The reaction Zn-O-H* + AlMe3 → Zn-O-AlMe2* + CH4 (next cycle's ligand exchange; following O-H* + ZnMe2 → O-ZnMe* + CH4 and then O-ZnMe* + H2O → O-Zn(OH)* + CH4; the grafted Zn is bonded to one O and one OH of the surface) on α-cristobalite SiO2(101) surface with 4.9 single silanol groups/nm² (1.63 nm² surface cell) was studied in HSE06-D3(BJ)//r2SCAN+rVV10 with a CCSD(T) cluster correction (remark: not checked against measurements), where its binding energy of the reactant to the surface (negative if bound) equals -1.96 eV, its E_rxn (non-interacting reactants to non-interacting products) equals -2.20 eV and its pre-desorption reaction energy E_rxn (vs. separated reactants) equals -2.10 eV.
Within RPBE//r2SCAN+rVV10, the etch step (*Ge)3GeH + N2O(g) → (*Ge)2GeH-O-*Ge + N2(g) (N2O inserting O into the Ge-Ge back bond) on H/Ge(111) at a coverage of one H on every top-layer Ge atom (1.25 nm² supercell) (remark: not checked against measurements) is found to have an adsorption energy ΔE_ads of the unreacted species (more negative = more strongly bound) of 0.07 eV, an E_rxn (non-interacting products minus non-interacting reactants) of -1.63 eV, an energy change on forming the adsorbed products from the separated reactants of -1.59 eV and an energy required to desorb the volatile reaction product of -0.04 eV.